Crystal  Space group  Case  Theory  Remark  Result
Mn<sub>2</sub>SrSb<sub>2</sub>  P-3m1  silicon dopant on an antimony site (SiSb), 1 of 12 replaced  HSE06  -  calculated largest eigenvalue gap in the neighborhood of the Fermi level 0.530 eV; calculated E<sub>LUMO</sub> − E<sub>HOMO</sub> 0.000 eV
Y<sub>5</sub>TeSe<sub>5</sub>  C2/m  -  TM  doubtful: it includes the strain energy of another functional's geometry  formation energy from the elements -1.8 eV atom⁻¹
(110) BaSiF<sub>6</sub> surface  Fm-3m  15.1 Å thick film  HSE06  -  calculated E<sub>g</sub> 6.9 eV
ZnHg<sub>2</sub>Cd<sub>3</sub>Te<sub>6</sub>  P1  bismuth dopant on a tellurium site (BiTe) (site 6 of 6), 1 of 18 replaced  HSE06  -  calculated largest eigenvalue gap in the neighborhood of the Fermi level 0.664 eV; calculated E<sub>LUMO</sub> − E<sub>HOMO</sub> 0.000 eV